TM predicts that a neutral Hf-on-Ga antisite in Hf3Ti7Ga3Sb3 (P-62m) (32-atom cell) has a density of states within about 0.4 eV of the Fermi energy of 0.843 states/eV per atom.

DFT (r2SCAN) gives the (100) surface of Y2Pt6Si (C2/m) (9.3 Å film) a work function of 4.13 eV.

TM gives a slab model of the (001) surface of molybdenum nickel boride (MoNiB₂) (about 13 Å thick (on the ordered crystal's own axes), with Pt for the outermost Ni) a density of states within about 0.2 eV of the Fermi energy of 0.381 states/eV per atom.

DD-PBE0 predicts that a neutral indium vacancy in InAl₃P₃As (R3m) (32-atom cell) (remark: doubtful: the moment doesn't fit the electron count, so bands are partly filled on this k-mesh) has a computed width of the largest electronic gap close to EF of 0.987 eV, a computed HOMO-LUMO gap of 0.000 eV, a cell spin magnetic moment of 1.498 μ_B and a maximum atom-resolved spin moment of 0.334 μ_B.

DFT (r2SCAN) predicts that a (001) film of MgScNi (about 8 Å thick (on the ordered crystal's own axes), with Cd for the outermost Mg) has a work function of 3.71 eV.

AM05 gives a bismuth-for-yttrium substitution (3-fold site) in yttrium indium nitride (Y₃InN₂) (P6₃/mmc) (1 in 18) (remark: doubtful: it includes the strain energy of another functional's geometry) a substitution energy of 2.48 eV.

HSE12+SOC gives Ba₂PI(112̄0) surface (R3̄m) (11.7 Å film) a computed minimum direct band gap of 1.906 eV.

DFT (r2SCAN) predicts that an iron-for-cobalt substitution in Co-Pt compound CoPt₃ (P6̄m2) (1 in 9) has a density of states within about 0.4 eV of the Fermi energy of 0.802 states/eV per atom, a DOS spin polarization near EF of -29.49 %, a cell spin magnetic moment of 28.99 μ_B and a maximum atom-resolved spin moment of 3.462 μ_B.

revTPSS gives the (100) surface of GeO2 (Pnma) (7.2 Å film) an electron affinity of 3.97 eV.

r2SCAN+rVV10 gives a chromium-for-palladium substitution in pyrite-type palladium diselenide (1 in 8) a substitution energy of -0.68 eV.

DFT (r2SCAN) gives Au substituting for Sn in ilmenite-type ZnSnO3 (R-3) (1 in 8) a cell spin magnetic moment of 1 μ_B and a maximum atom-resolved spin moment of 0.353 μ_B.

revTPSS gives ruthenium silicide (Ru₂Si) (Pnma) a density of states within about 0.4 eV of the Fermi energy of 0.785 states/eV per atom.